We ran PBEsol on a neutral C interstitial in ThZn4 (I4/mmm) (under -1.5% of biaxial strain in the (001) plane, 25-atom cell, Th-rich) and found that its defect formation energy is 1.54 eV.
When the (0 0 1) surface plane of Ni$_{2}$GeSi (P2$_{1}$) (slab thickness = 13.8 Å) is calculated with PBE, the density of states within about 0.2 eV of the Fermi level is 0.434 states/eV per atom.
When the (0001) surface plane of hexagonal NbSi$_{2}$ (slab thickness = 8.8 Å) is calculated with LDA (remark: doubtful: it includes the strain energy of another functional's geometry), the surface energy is 2.60 J/m².
When Fe substituting for Si (site 1 of 2) in LuSi2NbO8 (I-4m2) (1 in 6) is calculated with PBEsol (remark: doubtful), the net spin moment of the cell is 2 μB.
When Zr$_{2}$Ti$_{2}$VN$_{5}$ (Immm) is calculated with PET-OMat-S (machine-learned potential) (remark: not the ground state), the bulk modulus is 242 GPa.
When the (0 0 1) surface plane of rocksalt PbSe (slab thickness = 6.1 Å) is calculated with HSE06@PBE, the ionization potential is 4.60 eV.
We ran PBE0@PBE on a freestanding sheet of Hf$_{2}$ZrSe$_{6}$ (P-31m) (3 layers thick) and found that its calculated band gap is 1.76 eV.
We ran LDA on the (0 0 1) surface plane of rutile MgF$_{2}$ (P4$_{2}$/mnm) (slab thickness = 4.6 Å) and found that its calculated smallest direct gap is 5.540 eV. In experiments on bulk MgF2 (P42/mnm), the band gap is 12.2 eV.
We ran PBEsol on Pb substituting for Ga (site 3 of 3) in InGa3Al2Sb6 (P3m1) (1 in 9) and found that its calculated gap between filled and empty levels is 0.000 eV.
When the (11-20) surface of MnPdTe2 (P-3m1) (8.3 Å film) is calculated with PW91, the density of states within about 0.2 eV of the Fermi level is 0.469 states/eV per atom, the spin polarisation near the Fermi level is 13.15 % and the largest spin moment on one atom is 3.842 μB.
We ran r2SCAN on the (0 0 1) surface plane of rocksalt NaH (slab thickness = 12.0 Å) and found that its electron affinity is 0.56 eV.
We ran PBE on WPt (P4/mmm) and found that its density of states within about 0.2 eV of the Fermi level is 0.735 states/eV per atom and its mean Fermi velocity is 4.559 10⁵ m/s.
We ran PBE on a Ge substitutional on Al (Ge$_{\mathrm{Al}}$) in MnInAl (Fmmm) (12.5% Ge doping) and found that its density of states within about 0.4 eV of the Fermi level is 0.581 states/eV per atom, its spin polarisation near the Fermi level is -16.47 %, its net spin moment of the cell is 14.42 μB and its largest spin moment on one atom is 2.293 μB.
We ran PBEsol on the (100) surface of Mg2SnSiN4 (I-4) (4.7 Å film) and found that its calculated band gap is 0.85 eV.
We ran r2SCAN+SOC on a P substitutional on Ge (P$_{\mathrm{Ge}}$) in Si$_{2}$CGe (Pmc2$_{1}$) (12.5% P doping) and found that its density of states within about 0.4 eV of the Fermi level is 0.117 states/eV per atom.
When MgZn2Si2GeP6 (Cm) is calculated with PBEsol (remark: doubtful: the average over energy may be far from the value at the Fermi level itself, and can even change the other way), the density of states within about 0.4 eV of the Fermi level is 0.230 states/eV per atom.